DFT results

monoclinic TiNbSi₄ in C2/m, no. 12
functional: PBEsol
average DOS within approximately ±0.4 eV of the Fermi level: 0.419 states/eV per atom